Computed values

PBEsol run on amorphous SiO2 with 4.1 OH/nm², band of the bend of CH bonded to two C and Ru (mixed with the C-C stretch of CH bonded to two C and Ru; the 2nd highest in wavenumber of 4 such; 2 modes per cell) at the reacting site before the step O-H* + O-Ru(C5H5)* → (O)2Ru* + CpH (earlier: RuCp2 binds at O-H and loses Cp as CpH), 1.5 nm² cell (remark: such values missed their lab check in r2SCAN+rVV10; one small patch, and a learned potential made the glass) finished: mean harmonic wavenumber weighted by IR intensity = 1024 cm-1
ωB97M-V/SMD//B3LYP-D4 run on Ge–H bond of GeH2(GeH3)–H, a germanium cluster model, cleaved by OH⁻ with N(CH3)4⁺ in water, 3 further explicit waters, etchant at 1 mol/L, its parts already together, direct path with no adduct (remark: this method missed its lab check) finished: ΔG of the reactant complex vs. separated reactants (25 °C) = 24.5 kJ mol⁻¹, ΔG of the intermediate vs. separated reactants (bond broken, new group bound to the center, 25 °C) = 109.1 kJ mol⁻¹, ΔG_PC relative to isolated reactants (T = 25 °C) = 14.6 kJ mol⁻¹
PBEsol ΔSCF on HSE06 geometries run on SiO2/GaN(1-100) stack, O atom (bonded to 1 Si at 1.60 Å and 1 Ga at 1.83 Å with an angle of 126°; 5.1 Å from the defect's centre; 0.9 Å into the amorphous SiO2 from the interface) at an N vacancy (charge -1; 3.4 Å into the GaN from the interface) in a stack (remark: atoms' shifts narrowly missed their lab check; one small model of the interface) finished: ΔE_B(O 1s) relative to the same atom in the defect-free system = -0.45 eV, initial-state contribution to the O 1s core-level shift relative to the same atom without the defect = -0.44 eV, core-hole screening contribution to the O 1s shift with respect to the same atom in the absence of the defect = -0.01 eV
binary-encounter-Bethe (BEB) theory on G0W0 levels//ωB97X-D3(BJ) run on gaseous Ru(O2CH)3, name: tris(formato)ruthenium (remark: not checked against measurements) finished: total cross section for ionization by electron impact at 10 eV = 0.0340 Å², total cross section for ionization by electron impact at 12 eV = 0.460 Å², total cross section for ionization by electron impact at 15 eV = 2.22 Å², total cross section for ionization by electron impact at 20 eV = 5.96 Å², total cross section for ionization by electron impact at 30 eV = 12.2 Å², total cross section for ionization by electron impact at 50 eV = 18.3 Å²